{"formula": "(NH2 + H)/Si(100)-(2×1) (one pair on each dimer, every NH2 on the same side of the row)", "case": "etch step (*Si)2(*SiH)Si(NH2) + HF(g) + H2O(g) → (*Si)(*SiH)SiF(NH2) + *SiH + H2O(g) (HF breaking the Si-Si back bond, with H2O as the proton's relay), 1.18 nm² cell", "xc": "RPBE//r2SCAN+rVV10", "remark": "r2SCAN+rVV10 missed its lab check on barriers", "activation barrier (from the adsorbed state) [eV]": 2.27, "transition-state energy (relative to the separated reactants) [eV]": 1.68, "reverse barrier (from the adsorbed products) [eV]": 1.85}
{"formula": "clean Cu(111)", "case": "reaction C2H5* + H2O → C2H6 + OH* at a full inhibitor layer of iodoethane (bound by EtI → C2H5* + I*; 2.7 per nm²), 1.48 nm² cell", "xc": "optB88-vdW//r2SCAN+rVV10", "remark": "r2SCAN+rVV10 missed its lab check on layers' densities and losses", "activation barrier (from the adsorbed state) [eV]": 0.49, "transition-state energy (relative to the separated reactants) [eV]": 0.44, "reaction energy (from the separated reactants to the adsorbed products) [eV]": -1.25, "reaction energy (from the separated reactants to the separated products) [eV]": -0.83, "desorption energy of the gaseous product [eV]": 0.41}